We ran hybrid DFT (HSE06) on the Zn_{Hg} defect (next to 4 Se) in CdHg₄SSe₄ (space group F222, no. 22) (1 out of 12) and found that its calculated largest eigenvalue gap in the neighborhood of the Fermi level is 0.353 eV and its calculated gap between the highest occupied and lowest unoccupied levels is 0.353 eV.